Simulation summary

compound	symmetry	system	functional	remark	E_vac − E_CBM [eV]
alpha-quartz GeO2	P3221	(0001) surface, 7.6 Å film	PBEsol	-	5.4
Br₂Cl₃Cs₃IRb₃	No. 35	(100) facet, d_slab = 8.7 Å	PBEsol	-	1.4
Ga2AlAs3	Cmc21	(010) surface, 10.4 Å film	r2SCAN	-	3.8
SeTeZn₂	No. 156	(112̄0) facet, d_slab = 8.3 Å	HSEsol	-	3.3
layered lithium niobite	-	(112̄0) facet, d_slab = 7.3 Å	HSE06@PBE	-	2.3
brucite MgH2O2	P-3m1	sheet, 5 layers	r2SCAN+D4	-	0.6
gallium monosulfide	-	neutral vacant sulfur site (Va_S) in a sheet, 36-atom supercell	PBE	-	4.8
scheelite-type lutetium vanadate	No. 88	(001) facet, d_slab = 5.5 Å	PBEsol	-	4.5
TiSiO4	Cmmm	(100) surface, 12.5 Å film	PBEsol	-	6.4
magnesium metagermanate	No. 12	(100) facet, d_slab = 10.7 Å	PBEsol	-	4.6
AlGa₄Sb₅	No. 160	(112̄0) facet, d_slab = 6.6 Å	r2SCAN+D3(BJ)	-	4.6
C₂SiZr	No. 156	(112̄0) facet, d_slab = 8.2 Å	PBEsol	doubtful: the cells may differ in a second way, such as a distortion that only some of them made, so their differences needn't come from the stated change	3.2